Calculated properties

r²SCAN+rVV10 predicts that V-doped 2H-WSe$_{2}$ (P63/mmc) with 4.17% of W sites substituted (6.7×10²⁰ cm⁻³) (bulk layered crystal, charge-neutral dopants in a periodic supercell, lattice of the undoped host from r2SCAN+rVV10, local symmetry -6m2) (remark: not checked against measurements) has a mean nearest-neighbor distance of V of 2.484 Å, a displacement of V from the lattice site of 0.00 Å and a mean nearest-neighbor distance of the replaced atom in the undoped host of 2.533 Å.